Simulation summary

ordered In0.25Al0.75As (space group P-43m, No. 215), point defect O_As, an ordered alloy by DFT (r2SCAN) => Bader charge on O for defect charge state q = +1 -1.66 e, Bader charge on O for defect charge state q = -1 -1.72 e
ordered Mg0.75Cd0.25Te (space group P-43m, No. 215), point defect O_Te, an ordered alloy by r²SCAN+rVV10 => Bader charge on O for defect charge state q = 0 -1.74 e, Bader charge on O for defect charge state q = -1 -1.76 e, Bader charge on O for defect charge state q = -2 -1.77 e